Computed values

[r²SCAN] Ba2SrCa (space group Cm, No. 8), Zr(Ca), sublattice concentration 1/9 (remark: doubtful: a missing or small moment may come from starting with too little spin, or none): density of states within about 0.4 eV of the Fermi energy = 1.434 states/eV per atom
[LDA] CsCl-type PdAl, Pt(Al), 12.5% Pt-doped: density of states within about 0.4 eV of the Fermi energy = 0.359 states/eV per atom